Crystal & Space group & Case & Theory & Remark & Number density of defects degrading the 300 K lattice thermal conductivity by 10% [cm⁻³] & Number density of defects degrading the 300 K lattice thermal conductivity by 50% [cm⁻³] \\
\hline
3C-SiC & F4̄3m & Si-site Mn (MnSi), charge state +1, 2 unpaired electrons, free-carrier scattering neglected & PBEsol (partly with r2SCAN force constants) + T-matrix and Boltzmann transport & the same calculation in r2SCAN missed its lab check on dopants that give free carriers; the defect's scattering is probably a little low; leaves out scattering by the defect's spin or reorientation; may not be converged in the phonon mesh; from a small supercell, whose images affect the defect strongly & 6.6e+18 & 1.3e+20 \\